{"formula": "one Mo atom on free-standing pristine monolayer 1T-HfS2", "case": "at the transition state for passing through", "xc": "r²SCAN+rVV10", "deformation energy of the sheet [eV]": 4.50}
{"formula": "single Pb atom on bicrystalline freestanding monolayer h-BN, 21.8° tilt boundary, 5-7 ring structure with B-B bonds", "case": "at the energy maximum along the penetration reaction coordinate", "xc": "r²SCAN+rVV10", "deformation energy of the sheet [eV]": 11.12}
{"formula": "Ni single atom + V_Se(top) in free-standing GaSe monolayer", "case": "at the energy maximum along the penetration reaction coordinate", "xc": "r²SCAN+rVV10", "deformation energy of the sheet [eV]": 0.93}
{"formula": "one Sn atom on free-standing monolayer 1H-WS2 with one S vacancy in the upper face", "case": "at the transition state for passing through", "xc": "r²SCAN+rVV10", "deformation energy of the sheet [eV]": 8.29}
{"formula": "one K atom on free-standing pristine monolayer 1H-MoSe2", "case": "at the transition state for passing through", "xc": "r²SCAN+rVV10", "deformation energy of the sheet [eV]": 6.49}
{"formula": "single palladium adatom on suspended monolayer PtS2 (1T polytype) without defects", "case": "at the energy maximum along the penetration reaction coordinate", "xc": "r²SCAN+rVV10", "deformation energy of the sheet [eV]": 5.26}
{"formula": "single W atom on suspended single-layer 1H-MoS2 with one V_S in the top face", "case": "at the energy maximum along the penetration reaction coordinate", "xc": "r²SCAN+rVV10", "deformation energy of the sheet [eV]": 6.79}
{"formula": "one Pd atom on free-standing monolayer 1H-WSe2 with two neighbouring Se vacancies in the upper face", "case": "at the transition state for passing through", "xc": "r²SCAN+rVV10", "deformation energy of the sheet [eV]": 4.37}